First-principles data

HSE06 hybrid DFT gives Hf2MnAu [P4/mmm, No. 123] (lattice fixed to that of Hf2MoAu) a softest optical mode frequency at q = 0 (negative if unstable) of 82.97 1/cm.
r2SCAN meta-GGA predicts that Na2SiSeO6 [R3] has a softest optical mode frequency at q = 0 (negative if unstable) of 204.8 1/cm, a mean clamped-ion dielectric constant of 3.050, a mean long-wavelength refractive index of 1.746 and a Δn (n_e − n_o) of -0.204.
PET-MAD-S 1.6 (machine-learned potential) gives LaAgZnAl2 [Imm2, No. 44] a softest optical mode frequency at q = 0 (negative if unstable) of 74.07 1/cm.
DFT (PBEsol) predicts that ordered MgSn0.5Ge0.5N2 [Pmn2_1, No. 31] (-1% strain applied along the [100] axis) has a softest optical mode frequency at q = 0 (negative if unstable) of 99.78 1/cm, a mean clamped-ion dielectric constant of 5.634 and a mean long-wavelength refractive index of 2.374.
HSE06+D3(BJ) predicts that ordered YSBr0.5I0.5 [Pmm2, No. 25] has a softest optical mode frequency at q = 0 (negative if unstable) of 41.39 1/cm.
DFT (PBEsol) predicts that TaNi5 [F-43m, No. 216] (uniaxial ε_[111] = +2.4%, ε_⊥ = 0) has a softest optical mode frequency at q = 0 (negative if unstable) of 91.78 1/cm.
r2SCAN meta-GGA gives HfTiGe [I4/mmm, No. 139] a softest optical mode frequency at q = 0 (negative if unstable) of 95.44 1/cm.
r²SCAN+D3(BJ)-ATM gives Ca2CdTeO6 [R3, No. 146] a softest optical mode frequency at q = 0 (negative if unstable) of 127.7 1/cm, a mean clamped-ion dielectric constant of 3.766, a mean long-wavelength refractive index of 1.940 and a Δn (n_e − n_o) of -0.026.
DFT (PBEsol) gives ordered PbGe0.5Si0.5O4 [C2/m, No. 12] a softest optical mode frequency at q = 0 (negative if unstable) of 66.08 1/cm.
EAM (force field) gives Ti3Cu4 [I4/mmm, No. 139] (remark: doubtful: it relaxed to a cell whose proportions differ from the given one's by over 8%) a softest optical mode frequency at q = 0 (negative if unstable) of 98.49 1/cm.
DFT (PBEsol) gives ordered Sn0.25Si0.75 [Pmmn, No. 59] a softest optical mode frequency at q = 0 (negative if unstable) of 67.76 1/cm.
PET-OMat-S (machine-learned potential) gives NiCu5 [P2/m, No. 10] a softest optical mode frequency at q = 0 (negative if unstable) of 102.7 1/cm.
DFT (PBEsol) gives BaSrMgSb2 [Cmc21] a softest optical mode frequency at q = 0 (negative if unstable) of 54.32 1/cm.
r2SCAN meta-GGA gives KAuSe2 [P4/mbm, No. 127] a softest optical mode frequency at q = 0 (negative if unstable) of 20.20 1/cm, a mean clamped-ion dielectric constant of 7.149 and a mean long-wavelength refractive index of 2.674.
SOGGA gives ordered In0.25Ga0.75P0.5Sb0.5 [R3m, No. 160] (+4.5% [11-20]/[1-100] shear strain) a softest optical mode frequency at q = 0 (negative if unstable) of 26.33 1/cm.
r2SCAN meta-GGA predicts that Si5C [P3m1] (+1.6% biaxial strain in the (0001) plane, other dimensions held) has a softest optical mode frequency at q = 0 (negative if unstable) of 111.6 1/cm.
MACE-MPA-0 (machine-learned potential) predicts that Ru5Ag3 [Amm2] has a softest optical mode frequency at q = 0 (negative if unstable) of 67.47 1/cm.
r2SCAN meta-GGA predicts that Y6In2GaP3 [C2/m] (-0.5% biaxial strain in the (010) plane) has a softest optical mode frequency at q = 0 (negative if unstable) of 50.52 1/cm.
r2SCAN meta-GGA predicts that ordered In0.5Ga0.5P0.25As0.75 [P3m1, No. 156] (+2.4% strain applied along the [0001] axis) has a softest optical mode frequency at q = 0 (negative if unstable) of 41.02 1/cm.
HSE06 hybrid DFT predicts that HfCuRhIn [F-43m, No. 216] has a softest optical mode frequency at q = 0 (negative if unstable) of 97.94 1/cm.
vdW-DF3-opt1 predicts that RuAgZn2 [P4/mmm, No. 123] has a softest optical mode frequency at q = 0 (negative if unstable) of 104.6 1/cm.
r²SCAN+D3(BJ) predicts that C2INO [P-1, No. 2] (at 4 GPa) has a softest optical mode frequency at q = 0 (negative if unstable) of 48.48 1/cm.
rVV10 gives PO2 [Im-3, No. 204] a softest optical mode frequency at q = 0 (negative if unstable) of 64.50 1/cm.
PET-OMAD-S (machine-learned potential) predicts that SbInTe2 [R-3m, No. 166] has a softest optical mode frequency at q = 0 (negative if unstable) of 63.72 1/cm.
MACE-MPA-0 (machine-learned potential) gives Mg2YIr2 [I4/mmm] (on the lattice of Mg2YFe2) a softest optical mode frequency at q = 0 (negative if unstable) of 60.11 1/cm.
DFT (PBEsol) gives AgCuIn2 [Amm2, No. 38] a softest optical mode frequency at q = 0 (negative if unstable) of 64.33 1/cm.
DFT (PBEsol) gives Na2LiBi [P6_3/mmc, No. 194] a softest optical mode frequency at q = 0 (negative if unstable) of 39.71 1/cm.
DFT (PBEsol) gives Ti2NiAl3 [R-3m] a softest optical mode frequency at q = 0 (negative if unstable) of 114.2 1/cm.
PET-MAD-S 1.6 (machine-learned potential) predicts that Zn2Cu [P4/nmm, No. 129] (lattice fixed to that of Ag2Cu) has a softest optical mode frequency at q = 0 (negative if unstable) of 12.63 1/cm.
HSE12 gives Ta3ZrW2 [P4/mmm, No. 123] a softest optical mode frequency at q = 0 (negative if unstable) of 45.44 1/cm.
PET-MAD-S 1.6 (machine-learned potential) gives ScCu4Cd [F-43m, No. 216] ((110)-plane biaxial strain: +2.4%, cell clamped out of plane) a softest optical mode frequency at q = 0 (negative if unstable) of 110.7 1/cm.
DFT (PBEsol) gives Mg3PdZn2 [P4/mmm] a softest optical mode frequency at q = 0 (negative if unstable) of 90.92 1/cm, a basal-plane resistivity due to electron-phonon scattering at 300 K of 7.477 μΩ-cm, a phonon-limited electrical resistivity ρ_c at 300 K of 9.057 μΩ-cm, an electron-phonon mass enhancement parameter λ of 0.366 and an electronic mean free path ℓ at 300 K of 14.42 nm.